PBEsol gives polar orthorhombic (Pca21) ZrO2 with Ce on 6.25% of the cation sites, with the dopants filling adjacent cation planes in turn, normal to the polar phase's b axis (stress-free, Zr30Ce2O64 cell) a mean static dielectric constant at fixed strain of 27.9, a long-axis (a) static dielectric constant, strain-clamped of 23.7, an ε22^S (static) of 30.0 and a clamped static relative permittivity along the polar axis c of 29.9.
PBEsol gives polar orthorhombic (space group No. 29) HfO2 co-substituted with Gd (12.5% of cation sites) and Si (6.25% of cation sites) plus compensating O-site vacancies (3.12% of O sites) (unstressed, disorder represented by a single Hf26Gd4Si2O62 quasirandom cell) (remark: the polar phase is strongly distorted; functionals disagree widely) a mean static dielectric constant at fixed strain of 42.8, a long-axis (a) static dielectric constant, strain-clamped of 20.7, an ε22^S (static) of 41.2 and a clamped static relative permittivity along the polar axis c of 66.6.
r2SCAN+rVV10 predicts that Si-doped tetragonal Hf0.5Zr0.5O2 (P42/nmc) with 6.25% of the cation sites substituted (film constrained in plane to the (001) net of the polar phase, biaxially strained by -2%, own lowest-energy orientation, alloy modeled by one Hf15Zr15Si2O64 SQS) (remark: this method missed its lab check; the tetragonal cell is distorted, and is tetragonal only on average) has a mean static dielectric constant at fixed strain of 25.1, an out-of-plane static k value at fixed strain (4-fold axis perpendicular to the film plane) of 20.0, an ε_min^S (static, smallest principal value) of 19.8, an intermediate principal component of the static permittivity tensor (clamped) of 26.1 and a largest principal static εr at constant strain of 29.5.
LDA gives Mg-doped monoclinic HfO2 (P21/c) with Mg on 3.12% of cation sites and charge-compensating vacancies on 1.56% of O sites (film constrained in plane to the (001) net of the polar phase, biaxially strained by +1%, own lowest-energy orientation, alloy modeled by one Hf31MgO63 SQS) (remark: not checked against measurements) a mean static dielectric constant at fixed strain of 17.7, a static κ normal to the film at fixed strain, long axis out-of-plane, 2-fold axis in-plane of 14.7, a one third of the trace of the optical dielectric tensor of 4.92, an ε_min^S (static, smallest principal value) of 14.4, an intermediate principal component of the static permittivity tensor (clamped) of 19.0 and a largest principal static εr at constant strain of 19.6.
PBEsol gives tetragonal (P42/nmc) ZrO2 with Ge on 6.25% of the cation sites (clamped to the polar phase's (111) plane at -3% biaxial strain, in its own lowest orientation, one quasi-random Zr30Ge2O64 cell) (remark: the same calculation in r2SCAN+rVV10 missed its lab check; the tetragonal cell is distorted, and is tetragonal only on average) a mean static dielectric constant at fixed strain of 29.4, a static relative permittivity perpendicular to the film plane, strain held fixed, 4-fold axis inclined about 55° to the normal of 30.4, an ε_min^S (static, smallest principal value) of 19.3, an intermediate principal component of the static permittivity tensor (clamped) of 33.5 and a largest principal static εr at constant strain of 35.6.
HSE06 predicts that monoclinic (P21/c) Hf0.5Zr0.5O2 with Ta on 6.25% of the cation sites and N on 3.12% of the anion sites (stress-free, one quasi-random Hf15Zr15Ta2O62N2 cell) has a mean static dielectric constant at fixed strain of 18.6, an ε_min^S (static, smallest principal value) of 15.6, an intermediate principal component of the static permittivity tensor (clamped) of 19.3 and a largest principal static εr at constant strain of 20.7.
PBEsol gives tetragonal (P42/nmc) ZrO2 with Y on 6.25% of the cation sites and compensating vacancies on 1.56% of the O sites (clamped to the polar phase's (111) plane at -3% biaxial strain, in its own lowest orientation, one quasi-random Zr30Y2O63 cell) (remark: the same calculation in r2SCAN+rVV10 missed its lab check; the tetragonal cell is distorted, and is tetragonal only on average) a mean static dielectric constant at fixed strain of 27.8, a static relative permittivity perpendicular to the film plane, strain held fixed, 4-fold axis inclined about 55° to the normal of 29.8, an ε_min^S (static, smallest principal value) of 19.2, an intermediate principal component of the static permittivity tensor (clamped) of 30.1 and a largest principal static εr at constant strain of 34.3.
r²SCAN gives La-Nb co-doped m-Hf0.5Zr0.5O2 (P21/c), 12.5 cat% La and 12.5 cat% Nb (unstressed, disorder represented by a single Hf12Zr12La4Nb4O64 quasirandom cell) a mean static dielectric constant at fixed strain of 24.7, an ε_min^S (static, smallest principal value) of 18.3, an intermediate principal component of the static permittivity tensor (clamped) of 24.4 and a largest principal static εr at constant strain of 31.4.
PBEsol predicts that tetragonal (P42/nmc) HfO2 co-doped with 12.5 at.% In and 12.5 at.% Nb (cation basis) (unstressed, disorder represented by a single Hf24In4Nb4O64 quasirandom cell) (remark: the same calculation in r2SCAN+rVV10 missed its lab check; the tetragonal cell is distorted, and is tetragonal only on average) has a mean static dielectric constant at fixed strain of 52.0, an ε_min^S (static, smallest principal value) of 19.6, an intermediate principal component of the static permittivity tensor (clamped) of 55.9 and a largest principal static εr at constant strain of 80.6.
LDA gives ZrO2 (T phase, P42/nmc symmetry) (coherent with the (001) plane of the polar phase at -3% biaxial strain, in its own most stable orientation) (remark: the same calculation in r2SCAN+rVV10 missed its lab check) a mean static dielectric constant at fixed strain of 34.2, an out-of-plane static k value at fixed strain (4-fold axis perpendicular to the film plane) of 19.7, an ε_min^S (static, smallest principal value) of 19.7, an intermediate principal component of the static permittivity tensor (clamped) of 38.3 and a largest principal static εr at constant strain of 44.7.
LDA gives monoclinic HfO2, space group P21/c, with Te substituted on 6.25% of the cation sublattice (unstressed, disorder represented by a single Hf30Te2O64 quasirandom cell) a mean static dielectric constant at fixed strain of 18.8, an ε_min^S (static, smallest principal value) of 15.8, an intermediate principal component of the static permittivity tensor (clamped) of 19.7 and a largest principal static εr at constant strain of 20.7.
r2SCAN+rVV10 predicts that polar orthorhombic (space group No. 29) Hf0.5Zr0.5O2 co-substituted with Al (6.25% of cation sites) and Gd (6.25% of cation sites) plus compensating O-site vacancies (3.12% of O sites) (unstressed, disorder represented by a single Hf14Zr14Al2Gd2O62 quasirandom cell) (remark: linear only in small fields) has a mean static dielectric constant at fixed strain of 29.3, a long-axis (a) static dielectric constant, strain-clamped of 20.6, an ε22^S (static) of 27.2 and a clamped static relative permittivity along the polar axis c of 40.3.
r²SCAN predicts that HfO2:Mn (Pca2₁, 9.38% cation-site substitution, 4.69% of O sites vacant for charge balance) (unstressed, disorder represented by a single Hf29Mn3O61 quasirandom cell) (remark: the polar phase is strongly distorted; linear only in small fields) has a mean static dielectric constant at fixed strain of 28.7, a long-axis (a) static dielectric constant, strain-clamped of 21.8, an ε22^S (static) of 25.7 and a clamped static relative permittivity along the polar axis c of 38.6.
LDA predicts that ferroelectric HfO2 (space group Pca2_1) doped with lanthanum at 12.5% of the cation sites in clusters of neighboring atoms and compensated by vacancies at 3.12% of the oxygen sites (Hf28La4O62 supercell, zero stress) (remark: the polar phase is strongly distorted) has a mean static dielectric constant at fixed strain of 36.5, a long-axis (a) static dielectric constant, strain-clamped of 23.7, an ε22^S (static) of 54.0 and a clamped static relative permittivity along the polar axis c of 31.8.
r2SCAN+rVV10 gives monoclinic (P21/c) ZrO2 with Sr on 3.12% of the cation sites and Mo on 3.12% of the cation sites (stress-free, one quasi-random Zr30SrMoO64 cell) a mean static dielectric constant at fixed strain of 20.9, an ε_min^S (static, smallest principal value) of 16.8, an intermediate principal component of the static permittivity tensor (clamped) of 22.1 and a largest principal static εr at constant strain of 23.8.
HSE06 predicts that monoclinic (P21/c) Hf0.25Zr0.75O2 with Sr on 3.12% of the cation sites and compensating vacancies on 1.56% of the O sites (stress-free, one quasi-random Zr24Hf7SrO63 cell) has a mean static dielectric constant at fixed strain of 19.0, an ε_min^S (static, smallest principal value) of 16.1, an intermediate principal component of the static permittivity tensor (clamped) of 19.8 and a largest principal static εr at constant strain of 21.0.
LDA gives ZrO2:Lu (Pca2₁, 6.25% cation-site substitution, 1.56% of O sites vacant for charge balance) ((001) growth plane, -2% biaxial strain, disorder represented by a single quasi-random Zr30Lu2O63 supercell) (remark: not checked against measurements) a mean static dielectric constant at fixed strain of 23.7, a clamped out-of-plane dielectric constant of the film (static) of 27.4, a one third of the trace of the optical dielectric tensor of 5.42, a long-axis (a) static dielectric constant, strain-clamped of 19.7, an ε22^S (static) of 24.1 and a clamped static relative permittivity along the polar axis c of 27.4.
r2SCAN+rVV10 with PBEsol's Born charges and ε∞ predicts that TiO2 in the rutile structure with Al on 2 of the Ti sites and 1 O site left vacant in 16 formula units (fully strained single-domain (101) epilayer on SnO2, lowest-energy configuration sampled, SG P1, axes as in ideal rutile, at 0 K and constant strain) (remark: this method missed its lab check; the rutile cell can't hold a distortion that may lower it; for one orientation of the dopants; undoped rutile TiO2 comes out much too soft) has an average total (electronic + ionic) dielectric constant of 155, a total (electronic + ionic) out-of-plane dielectric constant of 82.7, a zero-frequency relative permittivity along a of 177, a static permittivity εb of 179 and a static permittivity εc of 110.
r2SCAN+rVV10 predicts that monoclinic ZrO2, space group P21/c, with Te substituted on 3.12% of the cation sublattice (unstressed, disorder represented by a single Zr31TeO64 quasirandom cell) has a mean static dielectric constant at fixed strain of 20.3, an ε_min^S (static, smallest principal value) of 16.7, an intermediate principal component of the static permittivity tensor (clamped) of 21.6 and a largest principal static εr at constant strain of 22.7.
PBEsol predicts that a rutile (101) TiO2/SiO2 SL (stress-free stack of alternating 2- and 1-cation-plane slabs, P21/c, ideal rutile coordinate system, evaluated for one domain at 0 K and constant strain) (remark: the same calculation in r2SCAN+rVV10 missed its lab check; undoped rutile TiO2 comes out much too soft) has an average total (electronic + ionic) dielectric constant of 39.4, a zero-frequency relative permittivity along the layer normal of 39.3, a zero-frequency relative permittivity along a of 34.0, a static permittivity εb of 47.9 and a static permittivity εc of 36.3.
r²SCAN predicts that tetragonal (P42/nmc) Hf0.5Zr0.5O2 with Ca on 3.12% of the cation sites, compensating vacancies on 1.56% of the O sites and uncompensated vacancies on 3.12% of the O sites (stress-free, one quasi-random Zr16Hf15CaO61 cell) (remark: the same calculation in r2SCAN+rVV10 missed its lab check; the tetragonal cell is distorted, and is tetragonal only on average; functionals disagree widely; the atoms moved further after the cell was relaxed, which leaves some stress) has a mean static dielectric constant at fixed strain of 40.4, an ε_min^S (static, smallest principal value) of 25.3, an intermediate principal component of the static permittivity tensor (clamped) of 44.3 and a largest principal static εr at constant strain of 51.6.
r2SCAN+rVV10 predicts that tetragonal (P42/nmc) ZrO2 co-doped with 6.25 at.% Y and 6.25 at.% Nb (cation basis) (film constrained in plane to the (001) net of the polar phase, biaxially strained by 0%, own lowest-energy orientation, alloy modeled by one Zr28Y2Nb2O64 SQS) (remark: this method missed its lab check) has a mean static dielectric constant at fixed strain of 48.6, an out-of-plane static dielectric constant (constant strain, c axis in plane) of 67.4, an ε_min^S (static, smallest principal value) of 19.1, an intermediate principal component of the static permittivity tensor (clamped) of 58.7 and a largest principal static εr at constant strain of 68.0.
r²SCAN predicts that tetragonal (P42/nmc) Hf0.5Zr0.5O2 with Ga on 12.5% of the cation sites and Ta on 12.5% of the cation sites (stress-free, one quasi-random Hf12Zr12Ga4Ta4O64 cell) (remark: the same calculation in r2SCAN+rVV10 missed its lab check; the tetragonal cell is distorted, and is tetragonal only on average; the cell is held, and may deform if free; linear only in small fields) has a mean static dielectric constant at fixed strain of 44.5, an ε_min^S (static, smallest principal value) of 18.2, an intermediate principal component of the static permittivity tensor (clamped) of 46.5 and a largest principal static εr at constant strain of 68.8.
PBEsol predicts that the anatase polymorph of TiO2 ((112)-oriented film under +1% biaxial strain, space group C2/c, axes of the ideal anatase cell with a ≤ b, single domain, 0 K, constant strain) (remark: the same calculation in r2SCAN+rVV10 missed its lab check) has an average total (electronic + ionic) dielectric constant of 54.7, a total (electronic + ionic) out-of-plane dielectric constant of 53.7, a zero-frequency relative permittivity along a of 66.8, a static permittivity εb of 66.8 and a static permittivity εc of 30.4.
PBEsol predicts that perovskite-type SrTiO3 co-doped on the Ti sublattice with 1 Mg and 2 Ta per 8 formula units (lowest-energy configuration found, zero stress, space group P1, pseudocubic axes a ≤ b ≤ c, single-domain response at 0 K and constant strain) (remark: the same calculation in r2SCAN+rVV10 missed its lab check; the cell is polar, so this may be a frozen ferroelectric's response; its symmetry isn't settled; omits the quantum motion that keeps real SrTiO3 non-polar) has an average total (electronic + ionic) dielectric constant of 197, a zero-frequency relative permittivity along a of 270, a static permittivity εb of 259 and a static permittivity εc of 60.4.
PBEsol predicts that ZrO2 with tantalum on 12.5% of its cation sites and charge-compensating vacancies on 3.12% of its cation sites, in the polar orthorhombic Pca2_1 phase (unstressed, disorder represented by a single Zr27Ta4O64 quasirandom cell) has a mean static dielectric constant at fixed strain of 27.7, a long-axis (a) static dielectric constant, strain-clamped of 23.6, an ε22^S (static) of 30.0 and a clamped static relative permittivity along the polar axis c of 29.4.
r2SCAN+rVV10 gives Al-doped monoclinic HfO2 (P21/c) with Al on 6.25% of cation sites and charge-compensating vacancies on 1.56% of O sites (film constrained in plane to the (001) net of the polar phase, biaxially strained by +1%, own lowest-energy orientation, alloy modeled by one Hf30Al2O63 SQS) (remark: not checked against measurements) a mean static dielectric constant at fixed strain of 16.8, a static out-of-plane κ at fixed strain, long and twofold axes in the film plane of 19.4, a one third of the trace of the optical dielectric tensor of 4.47, an ε_min^S (static, smallest principal value) of 14.1, an intermediate principal component of the static permittivity tensor (clamped) of 16.8 and a largest principal static εr at constant strain of 19.5.
r2SCAN+rVV10 gives Hf0.5Zr0.5O2:Ho (Pca2₁, 6.25% cation-site substitution, 1.56% of O sites vacant for charge balance) (unstressed, disorder represented by a single Hf15Zr15Ho2O63 quasirandom cell) a mean static dielectric constant at fixed strain of 22.8, a long-axis (a) static dielectric constant, strain-clamped of 19.8, an ε22^S (static) of 24.1 and a clamped static relative permittivity along the polar axis c of 24.6.
r²SCAN gives polar orthorhombic (space group No. 29) HfO2 co-substituted with Al (6.25% of cation sites) and Ce (3.12% of cation sites) plus compensating O-site vacancies (1.56% of O sites) (unstressed, disorder represented by a single Hf29Al2CeO63 quasirandom cell) a mean static dielectric constant at fixed strain of 23.1, a long-axis (a) static dielectric constant, strain-clamped of 19.7, an ε22^S (static) of 24.9 and a clamped static relative permittivity along the polar axis c of 24.8.
LDA gives In-doped monoclinic HfO2 (P21/c) with In on 6.25% of cation sites and charge-compensating vacancies on 1.56% of O sites (film constrained in plane to the (001) net of the polar phase, biaxially strained by 0%, own lowest-energy orientation, alloy modeled by one Hf30In2O63 SQS) (remark: not checked against measurements) a mean static dielectric constant at fixed strain of 17.2, a static κ normal to the film at fixed strain, long axis out-of-plane, 2-fold axis in-plane of 14.5, a one third of the trace of the optical dielectric tensor of 4.97, an ε_min^S (static, smallest principal value) of 14.2, an intermediate principal component of the static permittivity tensor (clamped) of 18.4 and a largest principal static εr at constant strain of 19.0.
r2SCAN+rVV10 gives Be-doped monoclinic HfO2 (P21/c) with Be on 6.25% of cation sites and charge-compensating vacancies on 3.12% of O sites (unstressed, disorder represented by a single Hf30Be2O62 quasirandom cell) a mean static dielectric constant at fixed strain of 16.0, an ε_min^S (static, smallest principal value) of 13.7, an intermediate principal component of the static permittivity tensor (clamped) of 16.4 and a largest principal static εr at constant strain of 17.7.
LDA gives anatase-type TiO2 with Si occupying 1 of the Ti sites in 8 formula units ((001)-oriented film under +2% biaxial strain, space group P-42m, axes of the ideal anatase cell with a ≤ b, single domain, 0 K, constant strain) (remark: the same calculation in r2SCAN+rVV10 missed its lab check) an average total (electronic + ionic) dielectric constant of 50.8, a total (electronic + ionic) out-of-plane dielectric constant of 23.0, a zero-frequency relative permittivity along a of 64.7, a static permittivity εb of 64.7 and a static permittivity εc of 23.0.